DFT results

* La5Ag4Al in P4/mmm: OFR2 (remark: doubtful: it includes the strain energy of another functional's geometry) E_f -0.27 eV per atom
* CaBi2SnO6 in R3: r²SCAN E_f -1.89 eV per atom
* Rb3K2CuAsP in R-3m, R-3m order with 0% unlike pairs: PET-MAD-S 1.6 (machine-learned potential) V/N 31.6 Å^3/atom
* Tl2Co in Fddd, No. 70: BEEF-vdW theoretical E_g 0.00 eV